Calculated properties

Q: What does LC-ωPBE-D3(BJ)/SMD//B3LYP-D4 give for the aqueous cleavage of the Sn-O bond of Sn(OH)3-OSn(OH)2CH3 (a cluster model of a tin-oxo resist) by H2O2 (keeping its O-O bond) (plus 3 explicit H2O, etchant conc. 1 M, route beginning with attachment of the incoming group to the metal) (remark: this method missed its lab check; includes the metal's uptake of water; the metal may hold too few waters; forms with a further bridge, which can be much lower, were left out)?
A: The free energy of the pre-reaction complex with respect to the isolated reactants at 25 °C is -34.8 kJ mol⁻¹, the free energy of the Sn–O bond-forming transition state TS1 relative to the isolated reactants at 25 °C is -1.6 kJ mol⁻¹, the G_rel of the 1st intermediate (intact bond, new metal-bound group other than H2O, T = 25 °C, referenced to separated reactants) is -31.7 kJ mol⁻¹, the Gibbs free energy change from the isolated reactants to the second transition state (involving 2 H transfers) at 25 °C is -20.6 kJ mol⁻¹, the Gibbs free energy change at 25 °C from the separated reactants to the second intermediate, with the bond intact and a new non-water ligand on the metal center is -26.9 kJ mol⁻¹ and the Gibbs free energy of the product complex relative to the separated reactants at 25 °C is 16.8 kJ mol⁻¹.

Q: What does a collision-limit estimate on ωB97M-V//PBE0-D3(BJ) give for the gas-phase reaction [MoBr4]2 → 2 MoBr4 (remark: not checked against measurements; a ground state's spin is unsure; at the collision or kT/h limit)?
A: The log10 of an upper bound on the high-pressure rate constant in s⁻¹ at 200 °C is 13.0.

Task: estimate the PBEsol ΔSCF on r²SCAN+rVV10 geometries result for a surface Ru atom (bonded to O and 9 Ru, and to Cl of the adsorbate; 1.1 Å below the adsorbate-free surface's top heavy atom; one of 2 alike) beside intact adsorbed ZrCl4 on Ru(0001) surface with a 1/4 ML p(2×2) oxygen adlayer in hcp hollow sites (coverage 0.99 × 10¹⁴ cm⁻²) (remark: its lab check passed, but had no case like this).
Answer: Ru 3d5/2 BE (vs. EF, one-point calibration to experiment) 280.07 eV and Ru 3d5/2 core-level shift with respect to the substrate line 0.08 eV

Task: estimate the PBEsol result for the Σ11 (113)[1-10] symmetric tilt grain boundary in rock-salt TaC (remark: not checked against measurements).
Answer: σGB (grain boundary energy) 1.833 J m⁻²

Q: What does optB88-vdW//rev-vdW-DF2 give for the elementary step CH3C(CH3)N* + O* → CH3C(CH2)N* + OH* on Mo(321) (remark: the same calculation in rev-vdW-DF2 missed its lab check)?
A: The reaction barrier referenced to the separately adsorbed reactants is 1.26 eV.

Task: estimate the ωB97X-D3(BJ) result for the transition state of the gas-phase ligand exchange MoF6 + Al(CH3)2Cl → MoClF5 + Al(CH3)2F (singlet path, step 1 of 2).
Answer: imaginary-mode wavenumber (magnitude) 88 cm⁻¹ and overall charge on the first reactant's atoms by Hirshfeld (stockholder) partitioning 0.20 e

Task: estimate the rev-vdW-DF2 result for the reaction Ir(CH2CHCH2)* → Ir* + CH2CHCH2* on Ir(111).
Answer: length of the breaking Ir-C bond in the transition state 2.22 angstrom, ν_imag of the transition state (magnitude, slab frozen) 121 cm⁻¹, transition-state net Bader charge of the adsorbate -0.12 e and E_ZPE(TS) − E_ZPE(IS) -0.07 eV

Task: estimate the optB88-vdW//r²SCAN+rVV10 result for the reaction Ru(dmbd)(CO)3 → C9H9O3Ru* + H* (by C-H scission; Ru(dmbd)(CO)3 = tricarbonyl(2,3-dimethylbutadiene)ruthenium) on OH-terminated a-MoO3 (4.1 OH/nm²) as a model for molybdenum native oxide (surface cell area 1.46 nm²) (remark: r2SCAN+rVV10 missed its lab check on barriers; from a constrained structure, not a true saddle; one patch of a glass that a learned potential made).
Answer: TS energy relative to separated reactants 0.24 eV

Task: estimate the r²SCAN+rVV10 result for the ligand transfer Cl* + Si(CH3)3(NMe2) → NMe2* + SiCl(CH3)3, which hands NMe2 to a top Ni atom (originally bonded to 5 Cl) on NiCl2 surface with (10-14) orientation (1.44 nm² supercell) (remark: not checked against measurements; its electronic state is in doubt).
Answer: E(adsorbed products) − E(separated reactants) 0.48 eV

Task: estimate the r²SCAN+rVV10 result for polar orthorhombic (Pca21) Hf0.5Zr0.5O2 with Ga on 9.38% of the cation sites and V on 9.38% of the cation sites (stress-free, one quasi-random Hf13Zr13Ga3V3O64 cell).
Answer: mean static k value at fixed strain 32.4, εa at fixed strain (static, long axis) 30.0, εb at fixed strain (static) 31.3 and static dielectric constant parallel to the polarization axis c at constant strain 35.7

Task: estimate the ωB97M-V//ωB97X-D3(BJ) result for the gas-phase reaction CoCl2(PH3)⁻ → CoCl(PH3) + Cl⁻ (remark: not checked against measurements).
Answer: dissociation energy at 0 K 1.96 eV

Task: estimate the RPBE result for O adatom on clean Cu(110) (coverage of 0.93 × 10¹⁴ cm⁻²) (remark: the same calculation in r2SCAN+rVV10 missed its lab check).
Answer: adsorption energy (negative if bound) -4.06 eV and adsorption energy with respect to 1/2 O2(g) -1.16 eV

Task: estimate the PBEsol on HSE06 geometries result for a Si substitutional on Ga paired with an O self-interstitial in InGaZnO4 [P2/m] (Ga and Zn ordered in rows, charge 0, spin 1/2, about C1 symmetry, nucleus: In with 6 O at 2.14 to 2.26 Å, 3.59 Å from the atom with the most spin) (remark: this charge is never the stable one; the sign means little, as η is near 1).
Answer: ¹¹⁵In nuclear quadrupole coupling constant -166 MHz

Q: What does r²SCAN-D4//ωB97X-D3(BJ) give for gaseous Mo(C2H4)(CO) (name: carbonyl(ethylene)molybdenum) (remark: a ground state's spin is unsure)?
A: The ΔE(quintet → singlet) excluding zero-point energy is 0.18 eV and the ΔE(quintet → triplet) excluding zero-point energy is 0.23 eV.

Q: What does B2GP-PLYP-D3(BJ)//ωB97X-D3(BJ) give for the gas-phase dissociative ionization e⁻ + SnMe2(NH2)2 → SnMe2(NH2)⁺ + NH2 + 2 e⁻ (remark: not checked against measurements)?
A: The minimum energy thermochemically required for the reaction at 0 K is 9.33 eV.

Task: estimate the r²SCAN+rVV10//rev-vdW-DF2 result for the reaction Ti(C2H5)Br3* + H* → TiBr3* + C2H6* on Al-terminated Al3Ti(110) (remark: this method puts whole depositions too far uphill; may include the slab's own magnetism; the program warned about an electronic state).
Answer: reaction energy with each species adsorbed separately -0.39 eV

Q: What does r²SCAN ΔSCF on r²SCAN+rVV10 geometries give for a Cl atom (bonded to Al, and to Hf of the surface) of intact adsorbed AlCl3 on amorphous HfO2 with 6.7 OH per nm² (coverage 0.84 per nm²) (remark: its lab check passed, but had no case like this; one small patch, and a learned potential made the glass; a bond of the surface opens)?
A: The chlorine 2p3/2 ionisation energy referred to the adsorbate-free surface's vacuum level after calibration against a single measured line is 203.77 eV.

Q: What does ωB97X-D3(BJ) give for gaseous WOCl4(AsH3)⁺ (doublet, in loosely held pieces, cation of: (arsine)tetrachlorooxotungsten) (remark: DFT may falsely share the charge between the ion's pieces)?
A: The zero-point energy is 0.911 eV.

Q: What does ωB97M-V//ωB97X-D3(BJ) give for gaseous NbOCl (name: chlorooxoniobium)?
A: The proportion of Nb 5s character in the extra electron's orbital in the optimised anion structure is 49 %, the proportion of Nb 4d character in the extra electron's orbital in the optimised anion structure is 29 %, the proportion of O 2p character in the extra electron's orbital in the optimised anion structure is 5 %, the contribution from outside the free atoms' occupied shells to the extra electron's orbital in the optimised anion is 14 % and the r.m.s. radius of the attached electron's orbital in the geometry-optimised anion is 2.0 angstrom.

Task: estimate the r2SCAN result for an Al substitutional on Zn paired with a N substitutional on O in B4 ZnO (charge 0, Cs symmetry, local vibrational mode: the 4th highest of 9) (remark: its lab check passed, but had no case like this).
Answer: harmonic ¹⁴N → ¹⁵N isotope shift for the defect N atom -1.1 cm⁻¹

Q: What does DD-r²SCAN give for a Sr substitutional on Hf in HfZrO4 [Pc] (ordered alloy, lowest-energy configuration for each charge state) (remark: not checked against measurements)?
A: The P_min (q = -2, EF at VBM), lowest principal value of the elastic dipole tensor Pij (P > 0 for expansion) is 15.2 eV, the middle principal elastic dipole moment at charge -2, Fermi level at VBM (sign convention: positive expands the crystal) is 21.7 eV and the P_max(q = -2, EF = E_VBM), largest eigenvalue of the elastic dipole tensor (positive = expansion) is 27.7 eV.

Q: What does r²SCAN+rVV10//rev-vdW-DF2 give for the reaction HF* → F* + H* on Al/Co-terminated CoAl(110) (remark: the same calculation in rev-vdW-DF2 missed its lab check; the slab's lower magnetic state isn't used)?
A: The ETS − EIS, with the adsorbed reactant as initial state is 0.14 eV and the transition-state level on the energy profile, with the gas-phase reactant as zero is -0.12 eV.

Task: estimate the RPBE//PBE0-D3(BJ) result for the gas-phase reaction Ni(acac)2 → Ni(CH3C(O)CHCO)(acac) + CH3 (acac: acetylacetonate) (remark: not checked against measurements; a ground state's spin is unsure).
Answer: reaction enthalpy at 298 K 255.1 kJ mol⁻¹

Task: estimate the B3LYP-D4/C-PCM with no outer waters result for aqueous-phase [Cr(H2O)6]3+ (quartet state, octahedral geometry).
Answer: highest harmonic frequency 3778 cm⁻¹